According to r2SCAN+D3(BJ), cadmium gallate (#227) (cell parameters taken from CdIn2O4) (remark: without LO-TO splitting) has a top zone-centre optical mode of 561 cm-1. At the r2SCAN+rVV10 level, Si3O4 (#14) (remark: without LO-TO splitting) shows a top zone-centre optical mode of 937 cm-1. At the HSE06 hybrid DFT level, Pt4Cu (I4/mmm) (remark: without LO-TO splitting) shows a top zone-centre optical mode of 220 cm-1. According to HSEsol, SbBP2 (#156) (remark: without LO-TO splitting) has a top zone-centre optical mode of 703 cm-1. According to r2SCAN meta-GGA, AgInCl3Br (#1) (remark: without LO-TO splitting) has a top zone-centre optical mode of 311 cm-1. According to HSE06 hybrid DFT, hcp ruthenium (#194) (+1% uniaxial deformation along [1-100]) (remark: without LO-TO splitting) has a top zone-centre optical mode of 260 cm-1. At the r2SCAN meta-GGA level, CaIn2TiO6 (R3) (at 9 GPa) (remark: without LO-TO splitting) shows a top zone-centre optical mode of 685 cm-1. At the GGA-PBEsol level, BaAg2GeSSe3 (#1) (-2% uniaxial deformation along [100]) (remark: without LO-TO splitting) shows a top zone-centre optical mode of 368 cm-1.